Calculated properties

Formula  Space group  Method  Computed direct gap E<sub>g</sub>,dir [eV]
In4AlAs5  I-4m2  HSE06  0.805